DFT results

initially bare Rh(100), after adsorbing 20.9 F per nm², 1.15 nm² cell; r²SCAN+rVV10 (remark: a rebuilt layer, which a real surface needn't reach; from a provisional projection; its electronic state is in doubt; r2SCAN+rVV10's magnetism here may be an artefact); mean ICOHP of the intact Rh–Rh back bonds before modification, for surface Rh bonded to 2 F of the added atoms -1.32 eV; final-state average ICOHP of the unbroken back bonds to Rh of surface Rh atoms having 2 added F neighbors -1.19 eV